DFT results

Calculations on a recoil event initiated on the aluminum sublattice of AlSb (F$\bar{4}$3m) (T = 0 K, N = 144 atoms, CN = 4 (Sb), PKA direction [1 1 0.17], 28° off the PKA→Sb bond vector, impact parameter b = 0.5 Å to Al 4.3 Å ahead) with r2SCAN molecular dynamics (remark: not checked against measurements; from the kinematics of one head-on collision with a free atom) yield a minimum Xe ion energy to give the threshold recoil (for any lasting damage) of 26.5 eV and a minimum electron energy to give the threshold recoil (for any lasting damage) of 160 keV. With r2SCAN molecular dynamics, we obtain for a recoil event initiated on the tellurium sublattice of Sb$_2$Te$_3$ (tetradymite structure, PKA bonded to 6 Sb, 140-atom supercell at 0 K, r2SCAN+rVV10 lattice, recoil about 3° off a bond axis, pointing toward that neighbour, 3° from the nearest bond direction, 132° from the c axis, impact parameter 0.2 Å with the Sb atom 3.2 Å ahead) (remark: not checked against measurements; from the kinematics of one head-on collision with a free atom) a minimum Xe ion energy to give the threshold recoil (for any lasting damage) of 8.69 eV and a minimum electron energy to give the threshold recoil (for any lasting damage) of 371 keV. With r2SCAN molecular dynamics, we obtain for a recoil event initiated on the sulfur sublattice of MoS$_2$ (2H, bonded to 3 Mo, 150 atoms at 0 K, r2SCAN+rVV10 lattice, kick [-0.11 -0.89 1 -0.55], 104° off bond, 1.1 Å impact parameter with the S atom 4.7 Å ahead) (remark: not checked against measurements; from the kinematics of one head-on collision with a free atom) a minimum Xe ion energy to give the threshold recoil (for any lasting damage) of 21.7 eV and a minimum electron energy to give the threshold recoil (for any lasting damage) of 171 keV. Calculations on a recoil event initiated on the antimony sublattice of GaSb (F$\bar{4}$3m) (PKA coordinated by 4 Ga, 144-atom supercell, 0 K, recoil direction [0.32 -0.48 1], 26° from the direction to a bonded neighbor, impact parameter 1.2 Å with the Ga atom 2.4 Å ahead) with r2SCAN molecular dynamics (remark: not checked against measurements; from the kinematics of one head-on collision with a free atom) yield a minimum Xe ion energy to give the threshold recoil (for any lasting damage) of 11.4 eV and a minimum electron energy to give the threshold recoil (for any lasting damage) of 442 keV.